DFT results

r2SCAN+rVV10 run on monoclinic Cs₆Tl₂YTe₄F₂₃ (P2/m) finished: cell volume per atom = 22 Å^3/atom
r2SCAN with the RPA's correction run on tetragonal CaCoNiSi₂ (I-4m2) finished: mean energy of a vacancy set including the random-phase approximation correction = 2.04 eV
RPBE run on cubic Li₃Rh₄AgCd₄Sn₄ (P-43m), (110) surface plane finished: RPBE E_ads(H₂, molecular) = -0.09 eV
r2SCAN+rVV10 run on rhombohedral SnSb₆ (R-3m) finished: K0 = 62 GPa
r2SCANh run on double perovskite Ca₃WO₆ finished: net magnetic moment μ = 0.0 μB per atom
DFT (r2SCAN) run on vigezzite (CaNb₂O₆) finished: density = 4.78 g/cc, formation energy with respect to competing phases = -31 meV atom⁻¹, cohesive energy = 6.66 eV/atom; vs lab value: CaNb2O6 (Pbcn): density 4.72 g/cm³
DFT (r2SCAN) run on rhombohedral Y₃Pt₄ (R-3) finished: formation energy per atom = -1.3 eV/atom
DFT (r2SCAN) run on triclinic Cd₃Zn₇Al₄Se₁₅ (P1) finished: density = 4.84 g/cc, formation energy with respect to competing phases = 35 meV atom⁻¹, cohesive energy = 3.12 eV/atom